compound & symmetry & functional & volume [Å³/atom] \\
\hline
CaSbO$_{3}$ & R$\bar{3}$ & rev-vdW-DF2 & 14 \\